DFT results

Formula  Case  Functional  Remark  Bader charge on Si at the site of attack [e]  q_Bader(leaving O) [e]
densified form of amorphous SiO2  reaction Si-O + HCl → Si-Cl + H-O of one molecule with one Si-O bond, unreacted network without the molecule, at one low-product-energy Si–O bond of 1.65 Å, attacked Si with 4 O neighbours, leaving O with 2 Si neighbours, bond angle 123° to it at the leaving O  r2SCAN+rVV10  the glass is a bond-switching model  3.26  -1.62